Simulation summary

barium metatantalate in P-31m, #162, (0001) surface; r²SCAN (remark: edges about 2.6 eV deeper on a face of like energy); electron affinity Eea calculated with a semilocal XC functional: -0.21 eV; semi-local DFT ionization potential (IP): 4.65 eV
ilmenite-type NaNbO3 in R-3; r2SCAN+rVV10; calculated band gap: 4.6 eV; vs experimental value: NaNbO3 (Pbcm): band gap = 3.26 eV
MgTaO4 in P-1, #2; r2SCAN+rVV10; volume: 12 Å³ per atom
Y2MgGe2 in Cmmm; r²SCAN; net magnetic moment μ: 0.0 μB/atom
Mg3CdSe4 in Pmn21; r2SCAN+rVV10; E_f: -1.3 eV/atom
ZnGeTeO6 in P-31c, #163; HSE06; net magnetic moment μ: 0.0 μB/atom
YTh2 in P-6m2; r²SCAN; E_f: 0.0 eV/atom
Hf2MoC3 in P-3m1, #164; LDA; E_f: -0.7 eV/atom
pyrochlore Y2Hf2O7 in Fd-3m; r²SCAN; E_f: -3.8 eV/atom
Zr2Zn in I4/mmm; r²SCAN; volume: 20 Å³ per atom
CoCN2 in P63/mmc, interstitial Si; r²SCAN; effective volume of one added silicon atom: 12.0 Å³; net cell magnetic moment change ΔM for one added Si atom: 4 μ_B
Sc4CuGa3 in R-3m, interstitial He; r²SCAN (remark: in a cell of 24 atoms); binding energy for single-He insertion: -2.40 eV; effective volume of one added helium atom: 8.6 Å³
Th3Cu11 in Immm, #71; r2SCAN+rVV10; calculated density: 10.29 g/cm3; energy above the convex hull of competing phases: 18 meV per atom; cohesion energy: 4.73 eV/atom; density of states at the Fermi energy: 0.58 per eV per atom
In2AlSb3 in I-4m2; r²SCAN; calculated density: 5.19 g/cm3; energy above the convex hull of competing phases: 10 meV per atom; cohesion energy: 2.92 eV/atom
Pb2HgO2(SO4) in P-1; HSE06; calculated direct gap Eg^dir: 4.05 eV; calculated band gap including spin-orbit coupling: 3.80 eV
K2NaAlAs2 in Ibam; a fit to the RPA's screening (on r2SCAN's bands); inverse range of the dielectric screening: 1.10 Å⁻¹